Crystal, Case, Functional, Remark, Result
gaseous ScBr3, 10 Pa in 100 Pa of N2, unimolecular rate theory on ωB97M(2)//PBE0-D3(BJ), "the same calculation in ωB97M-V missed its lab check on main-group rates; the vapour is mostly oligomers, which may decompose faster; faster routes may be missing", "lg(k_upper / s⁻¹) at 100 °C, one-step unimolecular decomposition via monomers, sum over channels -52.5; lg(k_upper / s⁻¹) at 200 °C, one-step unimolecular decomposition via monomers, sum over channels -37.2; lg(k_upper / s⁻¹) at 300 °C, one-step unimolecular decomposition via monomers, sum over channels -27.4; lg(k_upper / s⁻¹) at 400 °C, one-step unimolecular decomposition via monomers, sum over channels -20.5"
gaseous NiCl2, 10 Pa in N2 carrier gas at 100 Pa, unimolecular rate theory on CCSD(T)//PBE0-D3(BJ), "the same calculation in ωB97M-V missed its lab check on main-group rates; the vapour is mostly oligomers, which may decompose faster; faster routes may be missing; the program warned about an electronic state; a large T1 diagnostic", "lg(k_upper / s⁻¹) at 100 °C, one-step unimolecular decomposition via monomers, sum over channels -43.5; lg(k_upper / s⁻¹) at 200 °C, one-step unimolecular decomposition via monomers, sum over channels -30.8; lg(k_upper / s⁻¹) at 300 °C, one-step unimolecular decomposition via monomers, sum over channels -22.7; lg(k_upper / s⁻¹) at 400 °C, one-step unimolecular decomposition via monomers, sum over channels -17.5"
gaseous ScCl3, 10 Pa in N2 carrier gas at 100 Pa, unimolecular rate theory on ωB97M(2)//PBE0-D3(BJ), "the same calculation in ωB97M-V missed its lab check on main-group rates; the vapour is mostly oligomers, which may decompose faster; faster routes may be missing", "lg(k_upper / s⁻¹) at 100 °C, one-step unimolecular decomposition via monomers, sum over channels -62.5; lg(k_upper / s⁻¹) at 200 °C, one-step unimolecular decomposition via monomers, sum over channels -45.2; lg(k_upper / s⁻¹) at 300 °C, one-step unimolecular decomposition via monomers, sum over channels -33.9; lg(k_upper / s⁻¹) at 400 °C, one-step unimolecular decomposition via monomers, sum over channels -26.1"
gaseous RhCl3, 10 Pa in N2 carrier gas at 100 Pa, unimolecular rate theory on ωB97M-V//PBE0-D3(BJ), "this method missed its lab check on main-group rates; the vapour is mostly oligomers, which may decompose faster; faster routes may be missing; the fastest channel needs a change of spin, so may be far slower; unsure, as CCSD(T) disagrees; a ground state's spin is unsure", "lg(k_upper / s⁻¹) at 100 °C, one-step unimolecular decomposition via monomers, sum over channels -20.2; lg(k_upper / s⁻¹) at 200 °C, one-step unimolecular decomposition via monomers, sum over channels -12.1; lg(k_upper / s⁻¹) at 300 °C, one-step unimolecular decomposition via monomers, sum over channels -7.0; lg(k_upper / s⁻¹) at 400 °C, one-step unimolecular decomposition via monomers, sum over channels -3.5; temperature at which an upper bound on the total one-step unimolecular decomposition rate by way of monomers reaches 0.01 s⁻¹ 460 °C"